DFT results

| Formula | Symmetry | Method | Remark | Ag4Al3–Cu4Al3 mixing energy (R3 endmembers as reference) [meV atom⁻¹] |
|---|---|---|---|---|
| Cu2Ag2Al3 | P1 | rev-vdW-DF2 | doubtful: it includes the strain energy of another functional's geometry | 23.05 |